Computed values

Q: What does PBEsol give for NbP (niobium phosphide) (space group I41md) ((001) biaxial strain, ε = -1%)?
A: The lowest optical-branch frequency at the BZ center (negative for an imaginary mode) is 188.1 cm-1.